* monoclinic Ba2Pb3O8 (C2/m): hybrid DFT (HSE06) calculated smallest direct gap 2.71 eV